## La2WMoN6 (space group R3), neutral N vacancy
r2SCAN with the RPA's correction results
V_N formation energy (RPA-corrected): 1.24 eV